First-principles data

Crystal & Space group & Case & experiment & Functional & Remark & Surface energy γ [J/m²] \\
\hline
RuCoAl2 & P4/mmm & (110) surface, 8.2 Å film & - & PET-OMat-S (machine-learned potential) & - & 2.09 \\
strontium zirconium titanium oxide Sr$_{2}$ZrTiO$_{6}$ & No. 87 & (100) surface, d$_{slab}$ = 8.5 Å & - & rigid-ion Morse (force field) & - & 1.72 \\
ordered CdSe$_{0.5}$Te$_{0.5}$ (11$\bar{2}$0) & No. 156 & d$_{slab}$ = 8.8 Å & - & DFT-PBEsol & doubtful: it includes the strain energy of another functional's geometry & 0.24 \\
rutile vanadium(IV) oxide (100) & No. 136 & d$_{slab}$ = 4.6 Å & - & PET-OMat-S (machine-learned potential) & - & 1.00 \\
yttrium scandium indium nitride YSc$_{2}$InN$_{4}$ & No. 139 & (100) surface, d$_{slab}$ = 7.0 Å & - & DFT-PBEsol & - & 1.08 \\
cobalt nickel silicide CoNiSi$_{4}$ & No. 123 & (101) surface, d$_{slab}$ = 9.3 Å & - & SevenNet-0 (machine-learned potential) & - & 0.89 \\
LaSbTe & P4/nmm & (100) surface, 4.4 Å film & - & DFT (LDA) & doubtful: it includes the strain energy of another functional's geometry & 0.70 \\
NbP (niobium monophosphide) & No. 109 & (110) surface, d$_{slab}$ = 8.2 Å & - & DFT (r2SCAN) & doubtful: it includes the strain energy of another functional's geometry & 2.26 \\
NbMo intermetallic & No. 221 & (110) surface, d$_{slab}$ = 6.8 Å & - & RPBE & doubtful: it includes the strain energy of another functional's geometry & 2.61 \\
Co$_{2}$AlPb$_{2}$ intermetallic & No. 164 & (10$\bar{1}$0) surface, d$_{slab}$ = 6.9 Å & - & SevenNet-l3i5 (machine-learned potential) & - & 1.43 \\
4H-Ag & P63/mmc & (0001) surface, 16.5 Å film & Ag (Fm-3m): mean surface energy = 1.14 J/m² (crystal-vapor) & DFT (LDA) & - & 1.15 \\
CoB (cobalt monoboride) & No. 62 & (001) surface, d$_{slab}$ = 5.8 Å & - & DFT (r2SCAN) & doubtful: it includes the strain energy of another functional's geometry & 3.31 \\
monoclinic InGaO$_{3}$ (100) & - & d$_{slab}$ = 12.7 Å & - & DFT (r2SCAN) & - & 0.59 \\
C1 Nb1 P1 Ta1 (11$\bar{2}$0) & No. 187 & d$_{slab}$ = 6.1 Å & - & DFT-PBEsol & doubtful: the cells may differ in a second way, such as a distortion that only some of them made, so their differences needn't come from the stated change & 0.57 \\
ordered Sc$_{0.6}$Ga$_{0.4}$N (110) & No. 139 & d$_{slab}$ = 8.8 Å & - & DFT (LDA) & doubtful: it includes the strain energy of another functional's geometry & 1.26 \\
NiCu & C2/m & (110) surface, 4.7 Å film & - & DFT-PBEsol & - & 2.50 \\